DFT results

Crystal & Space group & Method & Formation energy [eV atom⁻¹] \\
\hline
Ca3Ni7Ge2 & R-3m & r2SCAN & -0.3 \\